Calculations on Pt_{Cd} in ordered Mg0.75Cd0.25Te in P-43m (atomically ordered alloy) with HSE06 yield a zero phonon line (hole capture at charge -1) of 1.55 eV, a relaxation energy (hole capture at charge -1) of 0.29 eV, a mean phonon energy (hole capture at charge -1) of 22 meV, a lower bound on the Huang Rhys factor (hole capture at charge -1) of 12.8, a classical barrier to nonradiative capture (hole capture at charge -1) of 1.37 eV and an emission peak if radiative (hole capture at charge -1) of 1.26 eV.

With r2SCAN, we obtain for an O atom (bonded to 4 In; 3.51 Å from the defect) at interstitial H (charge -1; as a hydroxyl; nearest metals In at 2.3 Å, In at 2.6 Å, In at 2.7 Å, In at 2.9 Å and In at 3.0 Å) in amorphous form of In2O3 (remark: not checked against measurements; a learned potential made the glass; metals trap two of the electrons, and in HSE06 such forms are almost never as stable as charge +1; includes a lasting rearrangement of the glass; without the cell's charged background, about 0.2 eV higher per unit of positive charge; with the core hole its sign may differ) an initial-state O 1s binding-energy shift (relative to its element's mean in the defect-free film) of 0.14 eV and an initial-state O 1s binding-energy shift (relative to the same atom without the defect) of -0.13 eV.

Calculations on amidinate ligand loss Al(Me-amd)(C2H5)2* → Al(C2H5)2* + Me-amd* on mixed Al/Ru-terminated RuAl(110) (Me-amd: N,N'-dimethylacetamidinate) with RPBE//rev-vdW-DF2 (remark: the reactant is unbound in this method, so this means little) yield an activation barrier from the adsorbed reactant of 0.10 eV.

Calculations on Nb_{Hf}-In_{Hf} in monoclinic hafnia (spin magnetic moments of 1 and 2 μB in charge states -1 and -2, respectively, metastable in charge state -1) with HSE06 (remark: the pair isn't bound at some charges; the host also self-traps holes; such energies were too low in their lab check) yield a vertical emission energy if radiative (hole capture at charge -2) of 3.86 eV and a vertical photoionization energy (hole release from charge -1) of 5.65 eV.